First-principles data

We ran LDA on the (010) surface of Ba2IrO3 (Immm) (8.0 Å film) and found that its average DOS within approximately ±0.2 eV of the Fermi level is 0.463 states/eV per atom.

When Ir at the Rh position (Ir_Rh) in LaRhNiAl2 (#67) (sublattice concentration 1/6) is calculated with BLYP (remark: doubtful: it includes the strain energy of another functional's geometry), the substitution energy E_sub is -0.06 eV.